Calculated properties

(001) rocksalt LuS surface, film thickness 10.6 Å; PBEsol (remark: doubtful: the k-mesh, or the interpolation on it, may be too coarse); density of states within about 0.2 eV of the Fermi energy 0.458 states/eV per atom
TiPtSi2 (space group Pmc21), (010) surface, 13.3 Å film; PET-OMat-S (machine-learned potential); E_surf 1.5 J m⁻²